Formula & Symmetry & Functional & Largest paramagnetic-state d-shell local moment at long times [μB] & Largest instantaneous d-electron local moment [μB] & Quasiparticle mass enhancement factor m*/m$_{b}$ \\
\hline
rhombohedral intermetallic Nb$_{2}$Cr$_{3}$Mo & #166 & PBEsol+DMFT & 0.312 & 2.031 & 1.270 \\